DFT results

Compound	Symmetry	System	Theory	Result
AgGeAsO₅	C2/c	neutral point defect V_Ag, 32-atom supercell	r2SCAN+rVV10	net spin moment of the cell 1 μB; largest spin moment on one atom 0.198 μB
Ag4Sc4Cd3InAl4	Immm	-	DFT (PBEsol)	density of states within about 0.4 eV of the Fermi level 0.659 states/eV per atom; energy of mixing from AgScInAl and AgScCdAl in the Pmmm structure 1.726 meV/atom
BaAu₂InBi	I4̄m2	point defect Cd_In, 1 in every 5 substituted	DFT (PBEsol)	density of states within about 0.4 eV of the Fermi level 0.467 states/eV per atom
NbCoGe	F-43m	(110) surface, 10.0 Å film	r2SCAN meta-GGA	electron affinity 4.18 eV